{"compound": "Mn₂Cu₃", "space_group": "I4/mmm", "system": "uniaxial strain ∥ [100]: +1%", "method": "DFT-PBEsol", "lattice parameter c [Å]": 13.66, "density [g cm⁻³]": 8.131, "mean distance to the closest neighbouring atom [Å]": 2.511, "minimum first-shell distance around Mn [Å]": 2.516, "maximum distance from Mn to its first-shell neighbors [Å]": 3.028, "average transverse strain [%]": -0.511}
{"compound": "TiWAl₂Co₂", "space_group": "C222₁", "method": "EAM (force field)", "atomic volume [Å3/atom]": 14.7}